Computed values

[DFT (PBEsol)] wurtzite-type GaN with indium substituted on 8.33% of the cation sites, (0001) growth plane, -2% biaxial strain, disorder represented by a single quasi-random Ga44In4N48 supercell (remark: not checked against measurements): lattice constant a = 3.148 Å, lattice constant c = 5.283 Å
[r2SCAN + transition-state theory with r2SCAN vibrations] CuAl2 [I4/mcm], 0.2 at.% excess Cu (remark: this method missed its lab check on diffusion in compounds; a lower path may exist): Arrhenius activation energy at 300 °C of the net-transport (not tracer) diffusivity of Al (in the basal plane) = 1.55 eV, log10 of the net-transport (not tracer) diffusivity of Al in cm²/s at 100 °C (in the basal plane) = -23.6, log10 of the net-transport (not tracer) diffusivity of Al in cm²/s at 300 °C (in the basal plane) = -16.3, log10 of the net-transport (not tracer) diffusivity of Al in cm²/s at 400 °C (in the basal plane) = -14.2, prefactor of the net-transport (not tracer) diffusivity of Al (in the basal plane) = 0.002 cm²/s, activation volume of the net-transport (not tracer) diffusivity of Al (in the basal plane) = 0.98 atomic volumes
[HSE06 (relaxed in HSE06)] N_O defect in melt-quenched amorphous InGaZnO4 (quench rate: 270 K/ps), fourfold O site in the pristine host, with Ga at 1.88 Å, In at 2.08 and 2.36 Å, and Zn at 2.28 Å (remark: a learned potential made the glass; not checked against measurements, and a related check on crystals missed; one site in one model): reaction energy of filling the O vacancy (negative if favourable) (from ½N2, charge 0 when empty and -1 when filled, Fermi level at the conduction band minimum) = 0.54 eV, reaction energy of filling the O vacancy (negative if favourable) (from ½N2, charge +2 when empty and -1 when filled, Fermi level at the conduction band minimum) = -0.04 eV
[RPBE on r2SCAN+rVV10 geometries] one Sn adatom on unsupported graphene with a double vacancy whose 4 dangling bonds are each capped by one H (remark: the same calculation in r2SCAN+rVV10 missed its lab check): binding energy (at its deepest site, against the free atom, positive if bound) = 0.41 eV, energy relative to the free atom (at the transition state for passing through) = 2.16 eV, energy relative to an adatom on the pristine sheet (at its deepest site) = -0.44 eV, energy relative to an adatom on the pristine sheet (at the transition state for passing through) = 2.13 eV
[CCSD(T)//ωB97X-D3(BJ)] gas-phase dissociative ionization e⁻ + Zr(NMe2) → Zr⁺ + NMe2 + 2 e⁻ (remark: not checked against measurements; a ground state's spin is unsure; an atom's spin-orbit lowering may be too small): thermochemical threshold energy at 0 K = 10.25 eV
[binary-encounter-Bethe (BEB) theory on Hartree-Fock orbitals with an ωB97M-V threshold] gaseous InCl(OtBu), name: (tert-butoxo)chloroindium (remark: not checked against measurements): peak total electron-impact ionization cross section = 18.5 Å², electron energy at the peak of the ionization cross section = 78 eV
[LAK] Hf3Ir5B2 [P4/mbm], r2SCAN structure: mean Fermi velocity = 8.41 ×10⁵ m/s
[TASK] SiO2 on Si(001) under 1.5% biaxial compression, Si dangling bond (backed by three Si, a centre of the Pb family) near the interface, 0.9 Å into the Si from interface 1 (remark: one site in one model; the same calculation in HSE06 failed its lab check): transition level above valence band of Si (0/-1) = 0.45 eV
[HSE06 hybrid DFT] HfZrO4 [Cmmm], interstitial C (remark: a lower state may be missing; the host's gap may be too narrow; this method missed its lab check): transition level above valence band (+4/-2) = 3.36 eV, transition level below conduction band (+4/-2) = 1.95 eV
[r2SCAN+rVV10] monoclinic Hf0.5Zr0.5O2 (P21/c) missing 1.56% of its O atoms, with the resulting vacancies uncompensated, in-plane cell vectors of the polar phase's (001) plane scaled by -2% biaxial strain, own orientation of lowest energy, one special quasi-random Hf16Zr16O63 cell (remark: not checked against measurements): mean static permittivity (at fixed strain) = 17.7, static permittivity normal to the film (at fixed strain, with its long axis along the film's normal and its twofold axis in the film's plane) = 15.1, mean optical permittivity = 4.94, lowest principal static permittivity (at fixed strain) = 14.7, middle principal static permittivity (at fixed strain) = 18.6, highest principal static permittivity (at fixed strain) = 19.8
[r2SCAN meta-GGA] monoclinic ZrO2, interstitial N atom, net charge +3 e: Bader charge of O (one atom 4.2 Å from the defect's centre) = -1.33 e, Bader charge of O (one atom 4.4 Å from the defect's centre) = -1.32 e
[RPBE//rev-vdW-DF2] H-elimination step cyclo[C(CC)CHCHCHCHCH]* → cyclo[C(CC)CCHCHCHCH]* + H* on an Mo(111) slab (remark: not checked against measurements): reaction energy (each species adsorbed separately) = -0.27 eV
[rev-vdW-DF2] CH3C(CH)C(CH2)CH3 adsorbed on Ru(10-11) (remark: this method missed its lab check): formation energy (against CH4(g) and H2(g)) = 3.29 eV
[RPBE//rev-vdW-DF2] cleavage of hydrogen from surface-bound SiHBr, with SiBr and H both staying adsorbed, on TaSi2(10-12) terminated by silicon (remark: the surface itself rearranges): activation barrier from the adsorbed reactant = 0.05 eV
[RPBE//r2SCAN+rVV10] H-covered Si0.75Ge0.25(001)-2×1, strained to the lattice of Si (−1.0%), reaction GeH4(g) + H* → GeH3* + H2(g) (exchange with a surface group; the molecule's Ge atom gives one of its own H atoms to the leaving group, and takes the surface's) at a surface Si atom, 2.36 nm² cell (remark: not checked against measurements; a higher saddle may lie on the way; one random arrangement of the alloy; other bonds change too): activation barrier (from the adsorbed state) = 2.04 eV, transition-state energy (relative to the separated reactants) = 2.24 eV, reverse barrier (from the adsorbed products) = 2.28 eV, overall barrier (largest rise from any state to a later one, desorption included) = 2.24 eV
[scalar-relativistic r2SCAN] free pair of neutral argon and gallium atoms, lowest electronic state found, interaction energy divided by the bare nuclear Coulomb repulsion (remark: not checked against measurements): screening function (0.5 Å apart) = 0.0675, screening function (0.6 Å apart) = 0.0437, screening function (0.7 Å apart) = 0.0293, screening function (0.8 Å apart) = 0.0206, screening function (0.9 Å apart) = 0.0152, screening function (1 Å apart) = 0.0113
[r2SCAN on r2SCAN+rVV10 geometries] P-substituted 2H-WS2 (P63/mmc, 6.25% of the S sublattice, 2.3×10²¹ dopants/cm³), layered crystal in bulk form, neutral dopant superlattice, r2SCAN+rVV10 cell parameters of the undoped host, SOC excluded (remark: not checked against measurements): Fermi level below the valence band edge (undoped host with as many holes in jellium) = 0.725 eV
[ωB97M-V//ωB97X-D3(BJ)] gas-phase ion-pair formation e⁻ + In(acac) → In⁺ + acac⁻ + e⁻, acac: acetylacetonato (remark: not checked against measurements): thermochemical threshold energy at 0 K = 6.89 eV
[rev-vdW-DF2//r2SCAN+rVV10] methylated amorphous SiO2 (a model of SiOCH), with 2.8 Si-CH3 and 1.4 OH per nm², reaction O-H* + Ta(NMe2)5 → O-Ta(NMe2)4* + HNMe2 (Ta(NMe2)5 = pentakis(dimethylamido)tantalum) at a full inhibitor layer of bis(dimethylamino)dimethylsilane (bound by SiMe2(NMe2)2 + H* → SiC4H12N* + C2H7N; 0.7 per nm²), 1.45 nm² cell (remark: not checked against measurements; one patch of a glass that a learned potential made; the slab may have a lower form): reaction energy (from the separated reactants to the adsorbed products) = -0.78 eV, reaction energy (from the separated reactants to the separated products) = -0.50 eV
[DFT (PBEsol)] hydroxyl-covered monoclinic HfO2(001) with 7.6 bridged OH groups per nm², band of the skeletal bend at Hf bonded to three Cl and three O (mixed with the bend of OH bonded to three Hf; antisymmetric Hf-O stretch of O bonded to three Hf; one mode per cell) at the reacting site after the step O-H* + HfCl4 → O-HfCl3* + HCl, 1.1 nm² supercell (remark: not checked against measurements; the product may have lower forms; less sure, as it couples to atoms that were held): infrared intensity (per cell, field normal to the surface) = 4.3 km/mol
[LAK] AlB2-type NbB2, crystal structure from r2SCAN: ballistic conductance per area (across the (0001) plane) = 1.27 ×10¹⁵ S/m², ballistic conductance per area (across the (10-10) plane) = 1.25 ×10¹⁵ S/m², ballistic conductance per area (across the (11-20) plane) = 1.26 ×10¹⁵ S/m², ballistic conductance per area (across the (10-11) plane) = 1.25 ×10¹⁵ S/m²
[rev-vdW-DF2] cleavage of chlorine from surface-bound Al(C2H5)2Cl, with Al(C2H5)2 and Cl both staying adsorbed, on Al3Ta(110) terminated by aluminum (remark: this method missed its lab check): activation barrier from the adsorbed reactant = 0.51 eV, energy of the transition state relative to the gas-phase reactant = -1.20 eV
[r2SCAN with half a core hole] amorphous multicomponent oxide with In, Ga and Zn cations in a mole ratio of 1:3:6, O atom (neighbours Ga at 1.86 Å (which has 4 O), Zn at 1.95 Å (4 O), Zn at 2.00 Å (3 O), Zn at 2.24 Å (4 O); 2.69 Å from the defect) at an O vacancy (charge 0; the missing O was bonded to 4 Zn; nearest metals Zn at 1.6 Å, Zn at 1.7 Å, Zn at 1.8 Å, Zn at 1.9 Å and Zn at 2.7 Å) (remark: such values missed their lab check; a learned potential made the glass): shift of the onset of the O K-edge absorption (relative to the same atom without the defect) = -0.64 eV, shift of the centroid of the O K-edge absorption (relative to the same atom without the defect) = -0.11 eV
[r2SCAN meta-GGA] B2 AuZn [Pm-3m, cubic] (remark: not checked against measurements; the lattice has imaginary phonons at 295 K in one or more functionals): share of the Fermi surface area (open sheets) = 88 %, share of the Fermi surface area (closed hole pockets) = 12 %